{"compound": "magnesium fluorosilicate", "space_group": "R-3, No. 148", "method": "AFQMC on cohesion (with the RPA's size correction)", "cohesive energy by AFQMC [eV per atom]": 5.06, "share of the cohesive energy that comes from correlation [%]": 25}
{"compound": "Mg2Ge2SbP3", "space_group": "C2, No. 5", "method": "AFQMC on cohesion (with the RPA's size correction)", "cohesive energy by AFQMC [eV per atom]": 3.37, "share of the cohesive energy that comes from correlation [%]": 48.9}
{"compound": "wurtzite-derived Mg2SbN3", "space_group": "Cmc21, No. 36", "method": "AFQMC on cohesion (with the RPA's size correction)", "cohesive energy by AFQMC [eV per atom]": 3.95, "share of the cohesive energy that comes from correlation [%]": 53}
{"compound": "AlCdSbTe", "space_group": "R3m, No. 160", "method": "AFQMC on cohesion (with the RPA's size correction)", "cohesive energy by AFQMC [eV per atom]": 2.879, "share of the cohesive energy that comes from correlation [%]": 47}
{"compound": "ordered Ga0.75Al0.25N", "space_group": "Pm, No. 6", "method": "AFQMC on cohesion (with the RPA's size correction)", "cohesive energy by AFQMC [eV per atom]": 4.90, "share of the cohesive energy that comes from correlation [%]": 42.4}
{"compound": "Sc4C3", "space_group": "I-43d, No. 220", "method": "AFQMC on cohesion (with the RPA's size correction)", "cohesive energy by AFQMC [eV per atom]": 6.06, "share of the cohesive energy that comes from correlation [%]": 40}
{"compound": "Be2MgN2", "space_group": "P-3m1, No. 164", "method": "AFQMC on cohesion (with the RPA's size correction)", "cohesive energy by AFQMC [eV per atom]": 4.895, "share of the cohesive energy that comes from correlation [%]": 33}
{"compound": "ordered Ga0.25Al0.75N", "space_group": "Pm, No. 6", "method": "AFQMC on cohesion (with the RPA's size correction)", "cohesive energy by AFQMC [eV per atom]": 5.54, "share of the cohesive energy that comes from correlation [%]": 36.5}
{"compound": "CuBS2", "space_group": "I-42d, No. 122", "method": "AFQMC on cohesion (with the RPA's size correction)", "cohesive energy by AFQMC [eV per atom]": 4.424, "share of the cohesive energy that comes from correlation [%]": 44}
{"compound": "Mg2Sn2AsP3", "space_group": "C2", "method": "AFQMC on cohesion (with the RPA's size correction)", "cohesive energy by AFQMC [eV per atom]": 3.35, "share of the cohesive energy that comes from correlation [%]": 47}
{"compound": "Ga3AgAs2Se2", "space_group": "P-4m2, No. 115", "method": "AFQMC on cohesion (with the RPA's size correction)", "cohesive energy by AFQMC [eV per atom]": 3.334, "share of the cohesive energy that comes from correlation [%]": 46}
{"compound": "GaMg2SbN4", "space_group": "Pmn21, No. 31", "method": "AFQMC on cohesion (with the RPA's size correction)", "cohesive energy by AFQMC [eV per atom]": 4.10, "share of the cohesive energy that comes from correlation [%]": 50.6}